According to optB88-vdW, As2PbSi (P3m1, No. 156) has a D(E) averaged from about 0.2 eV below to about 0.2 eV above EF of 0.089 states/eV per atom.
According to PET-OMAD-S (machine-learned potential), AsBrCaCd (Pmm2, No. 25) has a mean atomic volume of 33.7 Å3/atom.
According to HSEsol, Be3CdO4 (Amm2, No. 38) has a calculated direct band gap of 3.735 eV.
According to PW91, Ta3NbC3Si (Immm) has a D(E) averaged from about 0.2 eV below to about 0.2 eV above EF of 0.444 states/eV per atom.
According to DFT (r2SCAN), KLiNbO6Ta (R3, No. 146) (remark: doubtful: it includes the strain energy of another functional's geometry) has an enthalpy of formation of -2.74 eV per atom.
At the DFT (PBE) level, Cs2Au2I3Cl3 (Fmm2) (+1.2% uniaxial strain along [001]) shows a calculated bandgap energy of 0.63 eV.
At the GW (G0W0 from LDA) level, BaHI (P4/nmm, No. 129) (+2.25% [100]/[001] shear strain) shows a calculated direct band gap of 3.789 eV.
According to DFT (PBEsol), GaAlAs2 (P3m1) has a compression modulus of 71 GPa.
At the DFT (r2SCAN) level, K2Cd3Ga3 (R3m) shows a D(E) averaged from about 0.2 eV below to about 0.2 eV above EF of 0.338 states/eV per atom.
According to DFT (PBE), MgSeTe4Zn4 (Imm2, No. 44) (+2.4% [001] uniaxial strain, lateral dimensions fixed) has an electron effective mass of 0.09 mₑ.
At the PET-OMAD-S (machine-learned potential) level, In6N5P (P31m, No. 157) shows a min. optical phonon freq. at Γ (imag. as negative) of 73.08 1/cm.
According to DFT (PBEsol), NiSi (P4/mmm) has a min. optical phonon freq. at Γ (imag. as negative) of 192.8 1/cm.
According to HSEsol, LuGa3O6 (Cm) has a calculated direct band gap of 3.821 eV.
According to CHGNet 0.3.0 (machine-learned potential), Cu2Ni2Ru (C2/m, No. 12) (biaxially strained by +1.5% in the (100) plane) has a mean atomic volume of 12.0 Å3/atom.
According to GW (G0W0 from PBE), Al2InN4Sc (Pm, No. 6) has a calculated direct band gap of 3.309 eV.
At the MACE-MPA-0 (machine-learned potential) level, LaCu3S3 (R-3) shows a C44 of 26.36 GPa, a Hill-averaged Poisson ratio of 0.293, a longitudinal sound speed in the polycrystalline material of 4.519 km/s, a transverse sound velocity vt of the polycrystalline aggregate of 2.446 km/s and a θD from elastic constants of 303.9 K.
According to PBE+D3, GaInS2 (R3m, No. 160) has a hole conductivity effective mass (directional harmonic mean) of 0.292 mₑ, a Voigt–Reuss–Hill shear modulus of 18.48 GPa, an isotropic Young's modulus in the Voigt–Reuss–Hill (VRH) scheme of 46.30 GPa, a C11 of 84.31 GPa and a C12 of 25.04 GPa.
According to DFT (r2SCAN), IrNi2PtSi4 (Pm, No. 6) (under uniaxial strain of -0.5% in the [001] direction) has a D(E) averaged from about 0.2 eV below to about 0.2 eV above EF of 0.255 states/eV per atom, an energy difference ΔE with respect to the unstrained lattice of 0.230 meV per atom and a tension-positive uniaxial stress of -1.067 GPa.
At the DFT (PBE) level, AgBr6Rb2Sc (P4/mmm, No. 123) (ordered, space group P4/mmm, 33% unlike pairs) shows a ρ_calc of 3.843 g cm⁻³ and an average nearest-neighbour interatomic distance of 2.863 Å.
According to HSE06@PBE, a sheet of Bi3SbTe6 (+1.2% uniaxial strain along a shortest lattice vector) has a calculated direct band gap of 1.587 eV.
At the PET-OMat-S (machine-learned potential) level, SnC3 (P-4m2) shows a mean atomic volume of 10.4 Å3/atom.
According to MS2, AsGa3P2 (I-4m2, No. 119) has a calculated direct band gap of 1.811 eV.
At the PBE+U level, CoO4Y2 (Cmce, No. 64) shows a net magnetization of 0.00 Bohr magnetons per atom.
At the AM05 level, CrN3RuZr (I4mm, No. 107) (same cell size and shape as HfZrCrN3) shows a net magnetization of 0.41 Bohr magnetons per atom.